DFT results

| Crystal | Symmetry | System | Method | Remark | Result |
|---|---|---|---|---|---|
| Ir1 O6 Pt1 Zn1 | #163 | - | r2SCAN meta-GGA | - | one-dimensional rms displacement of Zn atoms at 298 K 0.089 angstrom; one-dimensional rms displacement of Pt atoms at 298 K 0.061 angstrom; one-dimensional rms displacement of Ir atoms at 298 K 0.061 angstrom; one-dimensional rms displacement of O atoms at 298 K 0.079 angstrom |
| Ca2 Mg1 Mo1 N4 | #31 | p-type carriers | HSE06+SOC | - | maximum power factor divided by relaxation time at 300 K 7.8 ×10¹⁰ W/(m K² s); maximum power factor divided by relaxation time at 600 K 17 ×10¹⁰ W/(m K² s); maximum power factor divided by relaxation time at 900 K 21 ×10¹⁰ W/(m K² s) |
| Bi2 Co1 Hf6 | #189 | - | r2SCAN meta-GGA | - | dω_max/dP 2.5 cm-1/GPa; mode Grüneisen parameter γ(ω_max) 1.51; lowest mode Grüneisen parameter γ_i, excluding modes below 50 cm-1 1.1; elastic bulk modulus 120 GPa |
| I1 Na1 O6 Sr2 | #14 | n-type conduction | HSE06+SOC | - | maximum power factor divided by relaxation time at 300 K 3.1 ×10¹⁰ W/(m K² s); maximum power factor divided by relaxation time at 600 K 8.3 ×10¹⁰ W/(m K² s); maximum power factor divided by relaxation time at 900 K 15 ×10¹⁰ W/(m K² s) |
| RbFeCl3·2H2O | Pcca | - | r²SCAN+U and HSE06 | - | total (electronic + ionic) dielectric constant 9 |
| Ag3PO4 (silver phosphate) | #15 | - | r2SCAN meta-GGA | - | average frequency weighted by the Ag partial VDOS 94 1/cm; average frequency weighted by the P partial VDOS 599 1/cm; average frequency weighted by the O partial VDOS 472 1/cm |
| CdP4 (cadmium tetraphosphide) | #14 | p-type carriers | r²SCAN+SOC | The undoped crystal's own electrons and holes change the coefficient by 10 μV/K or more up to 10¹⁹ per cm³ at 900 K, and the second set's often at heavier doping and lower temperature too. Those values hang on the gap, and on giving electrons and holes the same relaxation time. r2SCAN usually makes a gap too narrow. HSE06 gives these bands a gap of 1.03 eV | maximum power factor divided by relaxation time at 300 K 12 ×10¹⁰ W/(m K² s); maximum power factor divided by relaxation time at 600 K 34 ×10¹⁰ W/(m K² s); maximum power factor divided by relaxation time at 900 K 56 ×10¹⁰ W/(m K² s) |
| Bi2 O2 S3 Sr2 | #12 | n-type conduction | HSE06+SOC | - | Seebeck coefficient α for a doping density of 1e+18/cm³ at 600 K -629 μV K⁻¹; Seebeck coefficient α for a doping density of 1e+19/cm³ at 600 K -431 μV K⁻¹; Seebeck coefficient α for a doping density of 1e+20/cm³ at 600 K -239 μV K⁻¹; Seebeck coefficient α for a doping density of 1e+21/cm³ at 600 K -63 μV K⁻¹ |
| Al1 In2 N3 | #36 | - | r2SCAN meta-GGA | - | conduction-band Fröhlich electron–phonon coupling constant 0.390; conduction-band polaron binding energy 31 meV; conduction-band polaron mass 0.17 m₀; hole polaron coupling constant (Froehlich alpha) 1.27; E_b (hole polaron) 101 meV; hole-polaron mass m_pol 2.3 m₀ |
| YWN3 | Ama2 | - | r2SCAN meta-GGA | - | optical permittivity ε_opt 6.74; vibrational part of the static dielectric constant 13.7; refractive index n 2.60; linear birefringence 0.188; reflectance in the transparent region below the gap 0.197; electronic polarizability 11.6 Å³ per formula unit |
| MnP-type platinum monogermanide | #62 | - | r2SCAN meta-GGA | - | mean linear thermal expansivity at 100 K 9.2 ppm/K; mean linear thermal expansivity at 200 K 11.4 ppm/K; mean linear thermal expansivity at 300 K 11.9 ppm/K; mean linear thermal expansivity at 400 K 12.1 ppm/K; mean linear thermal expansivity at 500 K 12.2 ppm/K; mean linear thermal expansivity at 700 K 12.3 ppm/K |
| Ca2LaTaN4 | Pmn21 | at 600 K | r2SCAN meta-GGA | - | frequency at 50% cumulative lattice thermal conductivity for 100 nm grains 61 1/cm; frequency at 90% cumulative lattice thermal conductivity for 100 nm grains 200 1/cm |